Ta2ZnO6 [Pbcn]
functional: r2SCAN shifted to the HSE06 gap
static refractive index n(0): 2.15
optical dielectric constant: 4.63
real refractive index (589 nm): 2.20
Δn(λ → ∞): 0.062
birefringence at a wavelength of 589 nm: 0.071
Abbe number (νd): 31

C17H14Cl2O3 [P-1]
functional: r2SCAN+rVV10 shifted to the HSE06 gap
static refractive index n(0): 1.93
optical dielectric constant: 3.71
real refractive index (589 nm): 2.12
Δn(λ → ∞): 0.633
birefringence at a wavelength of 589 nm: 1.009
direct absorption onset at α = 1 μm⁻¹: 2.74 eV

MgFeAlO4 [Imma]
functional: r2SCAN+U shifted to the HSE06 gap
static refractive index n(0): 1.87
optical dielectric constant: 3.51
real refractive index (589 nm): 1.92
Δn(λ → ∞): 0.031
birefringence at a wavelength of 589 nm: 0.036
Abbe number (νd): 27

SrRbSbCl6 [P312]
functional: r2SCAN shifted to the HSE06 gap + spin-orbit coupling
static refractive index n(0): 1.79
optical dielectric constant: 3.20
real refractive index (589 nm): 1.85
Δn(λ → ∞): 0.022
birefringence at a wavelength of 589 nm: 0.026
Abbe number (νd): 18